Calculated properties

RuB3 in P-6m2 by DFT-PBEsol => logarithmic average phonon frequency ω_log 35.5 meV, London magnetic penetration depth of the defect-free crystal 37 nm, clean-limit coherence length 129 nm, spread of SC gap Δ(k) over the FS 115 %, electron–phonon coupling constant times mean square phonon energy 1580 meV²